First-principles data

the reaction Ru(C2H5)* + O* → Ru(CH3CH)* + OH* on Ru(10-15) | RPBE//rev-vdW-DF2 (remark: this method puts whole depositions too far uphill) | Δ<sub>r</sub>E for separately adsorbed species 0.00 eV
dissociation of adsorbed CH<sub>3</sub>C(CH)N into adsorbed CH<sub>2</sub>C(CH)N and H on Mo(111) | RPBE//rev-vdW-DF2 (remark: not checked against measurements) | Δ<sub>r</sub>E for separately adsorbed species 0.36 eV
the reaction SiH2I2* → SiH2I* + I* on Si-terminated PtSi(011) (axes b < a < c) | rev-vdW-DF2 (remark: not checked against measurements) | Δ<sub>r</sub>E for separately adsorbed species -1.48 eV
dissociation of adsorbed SiF<sub>2</sub>I<sub>2</sub> into SiF<sub>2</sub>I* and I* on Si-terminated t-MoSi<sub>2</sub>(112) (tetragonal) | RPBE//rev-vdW-DF2 (remark: not checked against measurements) | Δ<sub>r</sub>E for separately adsorbed species -1.51 eV